DFT results

Q: What does PBE0-D3(BJ)/SMD//B3LYP-D4 give for the aqueous cleavage of the B-O bond of [BF3-OH]⁻ by HF (3 further explicit waters, etchant at 1 mol/L, direct path with no adduct) (remark: this method missed its lab check; the change with temperature is unreliable)?
A: The log10 of the pseudo-first-order Eyring rate constant per bond in s⁻¹ at 80 °C and 1 mol/L etchant is -5.3.

Q: What does LC-ωPBE-D3(BJ)/SMD//B3LYP-D4 give for aqueous-phase Ta–O bond scission in the Ta2O5 cluster model TaO(OH)2-OTaO(OH)2 by HO2⁻ without O–O cleavage in the anion (3 added explicit waters, c(etchant) = 1 mol/L, via initial addition of the new group to the metal) (remark: this method missed its lab check; the change with temperature is unreliable; rough, as its top isn't a saddle; the metal has fewer neighbors than in many solids, so may react far more easily than its film; the metal may hold too few waters; ωB97M-V's barriers on metals are below measured ones; forms with a further bridge, which can be much lower, were left out)?
A: The log10 of the pseudo-first-order Eyring rate constant per bond in s⁻¹ at 80 °C and 1 mol/L etchant is 3.7.

Task: estimate the LC-ωPBE-D3(BJ)/SMD//B3LYP-D4 result for the aqueous cleavage of the Si-N bond of Si(OH)3-N(SiH3)2 (a cluster model of silicon nitride) by water (helped by NH4⁺) (3 additional explicit H₂O, etchant at 1 mol L⁻¹, associative reaction path) (remark: this method missed its lab check; the change with temperature is unreliable; ωB97M-V's Si-N barriers are far below those from measured etch rates).
Answer: log10 of the pseudo-first-order Eyring rate constant per bond in s⁻¹ at 80 °C and 1 mol/L etchant -3.6

Task: estimate the ωB97M-V/C-PCM//B3LYP-D4 result for HF-induced Ge-H cleavage in GeH(GeH3)2-H (Ge cluster model, aqueous) (no further explicit waters, etchant at 1 mol/L, direct path with no adduct) (remark: this method missed its lab check; the change with temperature is unreliable; ωB97M-V's barriers for Ge and SiGe are far above those from measured etch rates).
Answer: log10 of the pseudo-first-order Eyring rate constant per bond in s⁻¹ at 80 °C and 1 mol/L etchant -15.1

Q: What does ωB97M-V/C-PCM//B3LYP-D4 give for the wet-etch step in which HF in water breaks the Ti-O bond of the TiO2 cluster model Ti(OH)2F-OTi(OH)3 (3 added explicit waters, c(etchant) = 1 mol/L, via initial addition of the new group to the metal) (remark: this method missed its lab check; the change with temperature is unreliable; the metal has fewer neighbors than in many solids, so may react far more easily than its film; the metal may hold too few waters; ωB97M-V's barriers on metals are below measured ones; forms with a further bridge, which can be much lower, were left out)?
A: The log10 of the pseudo-first-order Eyring rate constant per bond in s⁻¹ at 80 °C and 1 mol/L etchant is 6.6.

Q: What does r2SCAN-D4/SMD//B3LYP-D4 give for the Si-N bond-breaking reaction in wet etching of silicon nitride by aqueous F⁻ (cluster model Si(NH2)2(OH)-N(SiH3)2) (3 additional explicit H₂O, etchant at 1 mol L⁻¹, associative reaction path) (remark: this method missed its lab check; the change with temperature is unreliable; ωB97M-V's Si-N barriers are far below those from measured etch rates)?
A: The log10 of the pseudo-first-order Eyring rate constant per bond in s⁻¹ at 80 °C and 1 mol/L etchant is 0.1.

Q: What does ωB97M-V/C-PCM//B3LYP-D4 give for the aqueous cleavage of the Si-N bond of Si(OH)3-N(SiH3)2 (a cluster model of silicon nitride) by F⁻ (3 further explicit waters, etchant at 1 mol/L, associative path) (remark: this method missed its lab check; the change with temperature is unreliable; ωB97M-V's Si-N barriers are far below those from measured etch rates)?
A: The log10 of the pseudo-first-order Eyring rate constant per bond in s⁻¹ at 80 °C and 1 mol/L etchant is 0.1.

Task: estimate the DLPNO-CCSD(T)/CBS//B3LYP-D4 plus ωB97M-V/SMD solvation result for the aqueous-phase scission of the Si-O linkage by OH⁻ in the Si(CH3)2F-OSiH3 cluster representing an organosilicate low-κ dielectric (3 additional explicit H₂O, etchant at 1 mol L⁻¹, associative reaction path) (remark: this method missed its lab check; the change with temperature is unreliable).
Answer: log10 of the pseudo-first-order Eyring rate constant per bond in s⁻¹ at 80 °C and 1 mol/L etchant 3.2

Task: estimate the LC-ωPBE-D3(BJ)/SMD//B3LYP-D4 result for the aqueous oxidation of the Si-Si bond of Si(GeH3)2(OH)-SiH3 (a cluster model of SiGe) by peracetic acid (stepwise oxidation mechanism, 3 additional explicit waters, etchant concentration 1 mol/L) (remark: this method missed its lab check; the change with temperature is unreliable).
Answer: log10 of the pseudo-first-order Eyring rate constant per bond in s⁻¹ at 80 °C and 1 mol/L etchant -5.0

Q: What does r2SCAN-D4/SMD//B3LYP-D4 give for neutral aqueous hydrolysis of Hf(OH)2F–OHf(OH)3 (a cluster mimicking HfO2) at the Hf–O bond (pure-water hydrolysis, 3 explicit water molecules added) (remark: this method missed its lab check; the change with temperature is unreliable; the metal has fewer neighbors than in many solids, so may react far more easily than its film; the metal may hold too few waters; ωB97M-V's barriers on metals are below measured ones; forms with a further bridge, which can be much lower, were left out)?
A: The log₁₀(k_TST/s⁻¹) per bond (pure H₂O, 80 °C) is 5.0 and the log₁₀(k_TST/s⁻¹) per bond (pure H₂O, 160 °C) is 6.3.

Task: estimate the r2SCAN-D4/SMD//B3LYP-D4 result for the aqueous cleavage of the Si-O bond of Si(OH)F2-OSiH3 (a cluster model of SiO2) by water (3 further explicit waters, in pure water, associative path) (remark: this method missed its lab check; the change with temperature is unreliable).
Answer: log₁₀(k_TST/s⁻¹) per bond (pure H₂O, 80 °C) 5.9 and log₁₀(k_TST/s⁻¹) per bond (pure H₂O, 160 °C) 5.7

Q: What does PBE0-D3(BJ)/SMD//B3LYP-D4 give for aqueous-phase scission of the silicon–oxygen bond in Si(OSiH3)3-OSiH3 (a molecular model for SiO2) by the HF2⁻ ion (3 additional explicit H₂O, etchant at 1 mol L⁻¹, associative reaction path) (remark: this method missed its lab check; the change with temperature is unreliable)?
A: The log10 of the pseudo-first-order Eyring rate constant per bond in s⁻¹ at 80 °C and 1 mol/L etchant is 1.5.

Q: What does ωB97M-V/C-PCM//B3LYP-D4 give for the attack of the F⁻ ion on Si(SiH3)3–Cl (a cluster mimicking halogen-etched silicon) with Si–Cl bond cleavage under aqueous conditions (1 further explicit water, etchant at 1 mol/L, associative path) (remark: this method missed its lab check; the change with temperature is unreliable; rough, as its top isn't a saddle; with so few waters the separated reactants lie too high, so the etchant seems too reactive)?
A: The log10 of the pseudo-first-order Eyring rate constant per bond in s⁻¹ at 80 °C and 1 mol/L etchant is 7.2.

Q: What does LC-ωPBE-D3(BJ)/SMD//B3LYP-D4 give for Si-O cleavage by aqueous HF/CH3COOH in a Si(OSiH3)3-OH cluster representing SiO2 (with 3 extra water molecules treated explicitly, 1 mol L⁻¹ preassembled etchant, via an associative pathway) (remark: this method missed its lab check; the change with temperature is unreliable)?
A: The log10 of the reaction rate per bond in 1/s from the Eyring equation at 80 °C with the preassociated etchant complex at 1 M is 2.4.

Task: estimate the PBE0-D3(BJ)/SMD//B3LYP-D4 result for the aqueous cleavage of the Si-N bond of Si(SiH3)(NH2)2-NHSiH3 (a cluster model of silicon-rich nitride) by H3PO4 (3 additional explicit H₂O, etchant at 1 mol L⁻¹, associative reaction path) (remark: this method missed its lab check; the change with temperature is unreliable; probably overstates the barrier, as another protonated group would leave first; ωB97M-V's Si-N barriers are far below those from measured etch rates).
Answer: log10 of the pseudo-first-order Eyring rate constant per bond in s⁻¹ at 80 °C and 1 mol/L etchant 4.0 and log10 of the pseudo-first-order Eyring rate constant per bond in s⁻¹ at 160 °C and 1 mol/L etchant 5.3

Q: What does LC-ωPBE-D3(BJ)/SMD//B3LYP-D4 give for the reaction in which H3PO4 cleaves the Zr–N bond of Zr(OH)3-NH2, a model fragment of an oxidised zirconium nitride surface, in an aqueous medium (3 added explicit waters, c(etchant) = 1 mol/L, via initial addition of the new group to the metal) (remark: this method missed its lab check; the change with temperature is unreliable; the metal has fewer neighbors than in many solids, so may react far more easily than its film; the metal may hold too few waters; ωB97M-V's barriers on metals are below measured ones)?
A: The log10 of the pseudo-first-order Eyring rate constant per bond in s⁻¹ at 80 °C and 1 mol/L etchant is 5.6 and the log10 of the pseudo-first-order Eyring rate constant per bond in s⁻¹ at 160 °C and 1 mol/L etchant is 6.8.